First-principles data

With transition-state theory on optB88-vdW//r2SCAN+rVV10, we obtain for MoO2Cl2 adsorbed on a full inhibitor layer of butanethiol (bound by BuSH → C4H9S* + H*; 0.7 per nm²) on dried amorphous SiO2, with strained, exposed Si and 1.4 free OH per nm² (1.45 nm² cell, gas at 10 Pa) (remark: not checked against measurements; one patch of a glass that a learned potential made; the slab has a lower form; with estimated vibrations) a log10 of the equilibrium fractional coverage by the intact molecule, ignoring reactions (400 °C) of -7.8.

With transition-state theory on rev-vdW-DF2//r2SCAN+rVV10, we obtain for bis(cyclopentadienyl)dimethylhafnium adsorbed on a full inhibitor layer of acetic acid (bound by AcOH + NH2* → C2H3O2* + NH3; 4.3 per nm²), less one molecule per cell, on amorphous Si$_3$N$_4$ surface with 4.3 NH$_2$ nm⁻² and 4.3 NH nm⁻² (at a gas pressure of 10 Pa, in a 1.16 nm² simulation cell) (remark: not checked against measurements; one patch of a glass that a learned potential made; the slab has a lower form; with estimated vibrations) a log10 of the equilibrium fractional coverage by the intact molecule, ignoring reactions (250 °C) of -7.0.